[DFT (PBEsol)] Zr3GeO8 (I-42m, tetragonal): volumetric mass density = 6.04 g/cm³
[DFT (r2SCAN)] VFeSi22O48 (P1, triclinic): volumetric mass density = 2.67 g/cm³, E_coh = 6.38 eV/atom
[DFT (r2SCAN)] BaPb2Ti2O7 (Imm2): volumetric mass density = 7.42 g/cm³, energy relative to the most stable decomposition products = 42 meV per atom, E_coh = 5.71 eV/atom
[DFT (r2SCAN)] orthorhombic strontium monouranate: volumetric mass density = 7.22 g/cm³, energy relative to the most stable decomposition products = 19 meV per atom, E_coh = 6.54 eV/atom
[DFT (r2SCAN)] Tm3Rh4Ge13 (Pm-3n): volumetric mass density = 8.74 g/cm³, energy relative to the most stable decomposition products = 77 meV per atom, total density of states (TDOS) at E_F = 0.27 per eV per atom
[r2SCANh] CrIn14Ge6S28 (P-1, triclinic): volumetric mass density = 4.44 g/cm³, energy relative to the most stable decomposition products = 87 meV per atom
[r2SCANh] Zn7Cu16PbGe7SiS32 (P1, triclinic): volumetric mass density = 4.45 g/cm³, energy relative to the most stable decomposition products = 43 meV per atom
[r2SCAN+rVV10] AgCs2I3 (Pnma, orthorhombic): volumetric mass density = 4.62 g/cm³, energy relative to the most stable decomposition products = -2 meV per atom, E_coh = 2.81 eV/atom
[r2SCAN+rVV10] ilmenite-type ZnGeO3 (R-3): volumetric mass density = 6.29 g/cm³, energy relative to the most stable decomposition products = 13 meV per atom, E_coh = 4.65 eV/atom
[DFT (r2SCAN)] Al13YN14 (C222, orthorhombic): volumetric mass density = 3.46 g/cm³, E_coh = 5.76 eV/atom
[DFT (r2SCAN)] ordered Sc0.5Al0.5N (P3m1, trigonal): volumetric mass density = 3.68 g/cm³, energy relative to the most stable decomposition products = 216 meV per atom, E_coh = 5.99 eV/atom
[r2SCAN+rVV10] ordered Cd0.25Zn0.75S (P-43m, cubic): volumetric mass density = 4.39 g/cm³, energy relative to the most stable decomposition products = 17 meV per atom, E_coh = 3.23 eV/atom
[DFT (PBEsol)] chromium aluminium carbide MAX phase: volumetric mass density = 5.51 g/cm³, energy relative to the most stable decomposition products = -48 meV per atom, total density of states (TDOS) at E_F = 0.73 per eV per atom; vs measured: density = 5.21 g/cm³ (ceramic)
[DFT (r2SCAN)] AlLaCaSiO6 (F-43m, cubic): volumetric mass density = 5.44 g/cm³, energy relative to the most stable decomposition products = 93 meV per atom, E_coh = 6.50 eV/atom
[DFT (r2SCAN)] TaBa6KSi6F42 (R-3, rhombohedral): volumetric mass density = 4.51 g/cm³, energy relative to the most stable decomposition products = 10 meV per atom, E_coh = 5.32 eV/atom
[DFT (r2SCAN)] Hf7Tl2N6 (P-3m1, trigonal): volumetric mass density = 13.66 g/cm³, E_coh = 6.64 eV/atom, total density of states (TDOS) at E_F = 0.19 per eV per atom